Simulation summary

Q: What does r²SCAN give for Ba3Cu2Ge7S18 [#1]?
A: The electronic part of the relative permittivity at the r²SCAN level is 6.30.

Task: estimate the r²SCAN result for Mn2Rh4AlSi [P4/mmm].
Answer: crystallographic density Dx 8.99 g cm⁻³, energy relative to the most stable decomposition products -27 meV/atom, crystal binding energy relative to isolated atoms 5.39 eV per atom and D(EF) 0.14 per eV per atom

Q: What does PBE give for Cs2CaVCl6 [#225]?
A: The magnetic moment is 0.0 μ_B/atom.

Task: estimate the r²SCAN+rVV10 result for K5CoO2S [#123].
Answer: magnetic moment 0.0 μ_B/atom

Task: estimate the r²SCAN+U result for Al2CrF9 [#164].
Answer: mean atomic volume 12 Å3/atom

Task: estimate the PBE result for LaOSe [#139].
Answer: crystallographic density Dx 5.73 g cm⁻³ and crystal binding energy relative to isolated atoms 5.89 eV per atom

Task: estimate the r²SCAN result for YP5 (yttrium pentaphosphide) [#11].
Answer: crystallographic density Dx 3.30 g cm⁻³ and crystal binding energy relative to isolated atoms 4.16 eV per atom

Q: What does r²SCAN+U+rVV10 give for stibivanite (VSb2O5) [#15]?
A: The maximum local moment m_max is 0.69 μ_B, the Js is 0.00 T and the energetic preference for ferromagnetism over the lowest-lying alternative ordering is -3 meV per magnetic atom.

Q: What does r²SCAN+U give for K2Co(SeO3)2 [#12]?
A: The calculated minimum direct band gap is 3.42 eV.

Q: What does r²SCAN0 give for Ra2MgCl6 [#225]?
A: The calculated minimum direct band gap is 7.01 eV, the crystallographic density Dx is 4.81 g cm⁻³ and the energy relative to the most stable decomposition products is 25 meV/atom.

Q: What does HSE06 give for Tl3AuTeO5 [#2]?
A: The calculated minimum direct band gap is 2.23 eV.

Q: What does r²SCAN+rVV10 give for (H3O)K3(HSO4)4 [#1]?
A: The ΔHf is -1.5 eV per atom.